## digallium pentatelluride (Ga2Te5) (space group Cmc2_1)
r2SCAN with spin–orbit coupling results
remark: The undoped crystal's own electrons and holes change the coefficient by 10 μV/K or more up to 10¹⁹ per cm³ at 900 K, and the second set's often at heavier doping and lower temperature too. Those values hang on the gap, and on giving electrons and holes the same relaxation time. r2SCAN usually makes a gap too narrow. HSE06 gives these bands a gap of 1.12 eV
undoped electrical conductivity over relaxation time at 600 K: 0.0026 ×10¹⁸ per Ω m s
undoped electrical conductivity over relaxation time at 900 K: 0.076 ×10¹⁸ per Ω m s